Computed values

Within DD-PBE0 on HSE06 geometries, the point defect Nb(Si) in β-Si₃N₄ (P6₃/m) (charge 0, spin 1/2, about Cs symmetry, nucleus: Si with 4 N at 1.70 to 1.73 Å, 3.2 Å from the atom with the most spin) (remark: the isotropic part lacks core polarization) is found to have a ²⁹Si isotropic hyperfine coupling constant of -29.2 MHz and a ²⁹Si anisotropic hyperfine parameter b (with A∥ = a + 2b) of -2.06 MHz.
Within PBEsol on HSE06 geometries, Sn(Si)–Cuᵢ in Si (charge 0, spin 1/2, about C2v symmetry, nucleus: Si with 4 Si at 2.34 to 2.36 Å, 4.77 Å from the atom with the most spin, mean of 2 alike) (remark: probably depends on the cell's size; the isotropic part lacks core polarization) is found to have a ²⁹Si isotropic hyperfine coupling constant of -47.9 MHz and a ²⁹Si anisotropic hyperfine parameter b (with A∥ = a + 2b) of -1.35 MHz.
Within r²SCAN on HSE06 geometries, interstitial Mo in 4H-SiC (P63mc) (4H polytype, charge +1, spin 1/2, about C3v symmetry, nucleus: Si with 4 C at 1.88 to 1.89 Å, 3.67 Å from the atom with the most spin, mean of 3 alike) (remark: the isotropic part lacks core polarization) is found to have a ²⁹Si isotropic hyperfine coupling constant of -11.0 MHz and a ²⁹Si anisotropic hyperfine parameter b (with A∥ = a + 2b) of -1.22 MHz.
The point defect Hg(Si) in α-quartz SiO₂ (charge +1, spin 3/2, about C1 symmetry, nucleus: Si with 4 O at 1.59 to 1.67 Å, 1.67 Å from the atom with the most spin) was studied in r²SCAN on HSE06 geometries (remark: a lower, rearranged state exists; the ground state is unsure; the isotropic part lacks core polarization), where its ²⁹Si isotropic hyperfine coupling constant equals 13.8 MHz and its ²⁹Si anisotropic hyperfine parameter b (with A∥ = a + 2b) equals -0.32 MHz.
Si on Hf's site next to Si on Hf's site in HfSiO4 (I41/amd) (charge +3, spin 3/2, about C1 symmetry, nucleus: Si with 4 O at 1.60 to 1.71 Å, part of the defect, 7.06 Å from the atom with the most spin) was studied in PBEsol on HSE06 geometries (remark: the isotropic part lacks core polarization), where its ²⁹Si isotropic hyperfine coupling constant equals 0.06 MHz and its ²⁹Si anisotropic hyperfine parameter b (with A∥ = a + 2b) equals -0.07 MHz.